compound; space group; case; functional; result
LaNa2CsCl6; No. 146; -; r2SCAN+rVV10 shifted to the HSE06 gap; "zero-frequency electronic refractive index 1.63; high-frequency dielectric constant ε_∞ 2.64; 589 nm refractive index 1.64; birefringence in the long-wavelength limit 0.006; birefringence at 589 nm 0.006; Abbe value 50"
PtV6Sb; No. 200; 121Sb Mössbauer spectrum; r2SCAN; "Sb isomer shift relative to InSb 3.29 mm/s; signed quadrupole coupling constant (QCC) of Sb -0.42 mm/s; EFG V_zz (Sb) 0.96 ×10²¹ V/m²; η_Q(Sb) 0.08"
Zn2Pd4Ti3; No. 12; -; r2SCAN; "R(450 nm) 49 %; R(550 nm) 52 %; R(633 nm) 54 %; R(650 nm) 54 %"
NbTiHf; No. 12; -; r2SCAN; "volume-normalized absorption cross section of a small nanosphere in water (400–700 nm) 13 μm²/μm³; volume-normalized absorption cross section of a small nanosphere in water (700–1350 nm) 4.7 μm²/μm³"